DFT results

Within r2SCAN, F7LaSn [P2_1, monoclinic] is found to have an elastic stiffness C46 of 2.5 GPa.
Within r2SCAN, Sc3Sn [I4/mmm, tetragonal] is found to have an average Bader charge of Sc of 0.73 e and an average Bader charge of Sn of -2.20 e.